{"compound": "ordered ZnSe0.2Te0.8", "space_group": "I-4", "method": "SevenNet-0 (machine-learned potential)", "elastic stiffness constant C44 [GPa]": 20.33, "Poisson's ratio (Voigt–Reuss–Hill average)": 0.346, "longitudinal wave velocity of the polycrystalline aggregate [km/s]": 3.427, "transverse elastic wave velocity in the polycrystal [km/s]": 1.664, "θ_D from the mean sound velocity [K]": 182.6}
{"compound": "CuIn2AsSe2", "space_group": "I-4m2", "method": "LDA", "elastic stiffness constant C44 [GPa]": 33.47, "Poisson's ratio (Voigt–Reuss–Hill average)": 0.330, "longitudinal wave velocity of the polycrystalline aggregate [km/s]": 4.096, "transverse elastic wave velocity in the polycrystal [km/s]": 2.065, "θ_D from the mean sound velocity [K]": 235.8}
{"compound": "Fe6CoSi", "space_group": "P4/mmm", "method": "SevenNet-0 (machine-learned potential)", "elastic stiffness constant C44 [GPa]": 99.85, "Poisson's ratio (Voigt–Reuss–Hill average)": 0.325, "longitudinal wave velocity of the polycrystalline aggregate [km/s]": 4.539, "transverse elastic wave velocity in the polycrystal [km/s]": 2.310, "θ_D from the mean sound velocity [K]": 343.4}
{"compound": "Nb4Zn3", "space_group": "P6/mmm", "method": "PET-OMAD-S (machine-learned potential)", "elastic stiffness constant C44 [GPa]": 81.86, "Poisson's ratio (Voigt–Reuss–Hill average)": 0.276, "longitudinal wave velocity of the polycrystalline aggregate [km/s]": 5.502, "transverse elastic wave velocity in the polycrystal [km/s]": 3.062, "θ_D from the mean sound velocity [K]": 405.1}